DFT results

compound  case  method  force on the GeH group directed back towards the surface at 113.13 fs [eV/Å]  force on the GeH group directed back towards the surface at 141.83 fs [eV/Å]  force on the GeH group directed back towards the surface at 176.63 fs [eV/Å]
H/Si0.5Ge0.5(100)-(2×1) at a coverage of 1 H per dimer atom  recoil ejection of GeH from the surface, kick along the outward normal to the group GeH as a whole, which has 3 Ge-Si bonds to the surface and whose Ge lies 1.49 Å below the highest atom, 1.22 nm² cell at 0 K, one trajectory after a recoil of 9.832 eV  r2SCAN molecular dynamics  0.74  0.80  0.70